Calculated properties

formula; space group; system; theory; me* [m0]
CdZn₃S₂Te₂; Cmm2; uniaxial [001] strain of +1.5%; AM05; 0.11